compound  symmetry  case  functional  electronic density of states near the Fermi level (within about 0.4 eV) [states/eV per atom]
CaCu6Si2  P4/mmm  Pb substituting for Si, 1 in 8  rev-vdW-DF2  0.298